Computed values

* CaCu3Mn2Ru2O12 in No. 12: r2SCAN+U size of the Mn NMR quadrupolar coupling C_Q 21.7 MHz, highest ν_NQR(Mn) 6.07 MHz, EFG V_zz (Ru) -4.08 ×10²¹ V/m², Ru quadrupolar asymmetry parameter η_Q 0.76, size of the Ru NMR quadrupolar coupling C_Q 45.4 MHz, highest ν_NQR(Ru) 12.5 MHz
* Y3AgIn2 in No. 123: r2SCAN meta-GGA CIE L* 80, a* 0.00, b* value -1, CIELAB chroma C* 1
* ZnFeVO4 in No. 12: r2SCAN+U density of states effective mass for electrons 1.4 m_0, effective density of states in the conduction band at 300 K 4e+19 per cm³, energy of the next same-spin conduction band above the lowest conduction band 0.21 eV, energy separation to the opposite-spin conduction band minimum 1.42 eV, hole effective mass 2.4 m_0, valence band DOS mass 2.1 m_0
* CsPbScCl6 in No. 149: r2SCAN+rVV10 electron occupation of the 3p subshell per chlorine atom 5.5, centroid of the occupied Cl 3p PDOS (E_VBM = 0) -1.69 eV
* Li5Zr3S8 in No. 166: r2SCAN meta-GGA ΔH_f -1.73 eV/atom
* SrCa2V2O8 in No. 148: r2SCAN shifted to the HSE06 gap E_onset (direct absorption, α = 1/μm) 5.39 eV, computed optical absorption onset relative to E_g 0.07 eV, E_onset (direct absorption, α = 10/μm) 5.45 eV, direct-transition absorption coefficient α(589 nm) 0.00 per μm, theoretical maximum power conversion efficiency of a 0.5 μm thick solar cell from direct absorption 0.0 %
* Au4ZnIn in No. 74: r2SCAN meta-GGA volume 18.1 A^3/atom
* La8Ge3PTe4 in No. 166: r2SCAN+rVV10 g(E_F) 0.20 per eV per atom
* Fe3Ni in No. 65: r2SCAN meta-GGA single-crystal elastic constant C44 43.3 GPa, single-crystal elastic constant C55 128 GPa, single-crystal elastic constant C66 128 GPa
* FrMoBr6 in No. 15: r2SCAN+U+rVV10 hole effective mass along c 2.2 m_0, b-axis hole mass m_h,b 2.4 m_0, hole effective mass along a* 3.6 m_0
* inverse Heusler Fe2CuAl: r2SCAN meta-GGA g(E_F) 0.47 per eV per atom
* La4GaC in Cmc21: r2SCAN meta-GGA La–C nearest-neighbor distance 2.49 Å, La–Ga nearest-neighbor distance 3.29 Å